Crystal; Space group; System; Functional; Remark; Result
Al1 Ca2 Mn1 O5; Cm; -; PBEsol+DMFT; -; "max. long-lived d moment (PM state) 3.871 μ_B; maximum equal-time d-shell moment 3.955 μ_B"
Cu1 In4 Y5; P4/mmm; -; HSE06; -; calculated E_gap 0.00 eV
Ca6 O2 Si1 Sn1; Fm-3m; -; SevenNet-l3i5 (machine-learned potential); -; "G_VRH 35.44 GPa; VRH-averaged elastic modulus E 89.23 GPa; highest phonon frequency at q = 0 for the cell used in the calculation 298.6 1/cm; E_mix (ref. Ca3SiO and Ca3SnO, both Imma) 8.817 meV/atom; VRH Poisson's ratio 0.259; longitudinal acoustic velocity (polycrystalline average) 5.857 km s⁻¹"
Ag1 In2 Sc3; P-3m1; Cd_Ag, substitution level 1/6; HSE06; -; substitution energy 0.01 eV
VW2Ge3Si3; I4mm; (110) surface, 9.1 Å film; PBEsol; -; vacuum work function 4.36 eV
Ta2C; P-31m; (10-10) surface, 12.4 Å film; r2SCAN; -; γ_surf 3.51 J m⁻²
C1 Hf1 Zr1; P3m1; -; r2SCAN+SOC; -; "density of electronic states g(E) within roughly 0.2 eV on either side of the Fermi level 0.618 states/eV per atom; average band velocity magnitude at EF 3.348 10⁵ m/s"
L12 Ni3Ge; Pm-3m; Pb_Ge, substitution level 1/8; SG4; -; substitution energy 2.21 eV
Cd1 Hg1 Se8 Zn6; Cm; -; Stillinger-Weber (force field); -; incompressibility 62 GPa
SbAsS3; Pnma; Hg substituting for Sb, 1 in 8; r2SCAN+rVV10; doubtful: the cells may differ in a second way, such as a distortion that only some of them made, so their differences needn't come from the stated change; substitution energy 1.15 eV
TaW6Mo; Cmmm; Pb substituting for Mo, 1 in 4; HSE06; -; substitution energy 3.56 eV
HfZr3Se8; R-3m; sheet, 3 layers; GAM; -; CBM effective mass 0.36 m_e